DFT results

HfPt2Se4Te2 in Cm by rev-vdW-DF2 → formation energy -0.60 eV per atom
Al4Ni3Rh in P4/mmm by mBEEF → formation energy -0.89 eV per atom
C4H4BI3N2 in P-1 by HSE06+D3(BJ) (remark: doubtful: it includes the strain energy of another functional's geometry) → formation energy -0.16 eV per atom
IrNi3Y4 in I4/mmm by PBEsol → formation energy -0.47 eV per atom
NiPd2Sn in P4/mmm by optB86b-vdW → formation energy -0.39 eV per atom
AuO4S in I-4 by revTPSS (remark: doubtful: it includes the strain energy of another functional's geometry) → formation energy -0.63 eV per atom
AlGaIn6O8Pt in F-43m by PBEsol → formation energy -1.65 eV per atom
Hf2Ni4Si4Zr in Immm by HSE06 → formation energy -0.93 eV per atom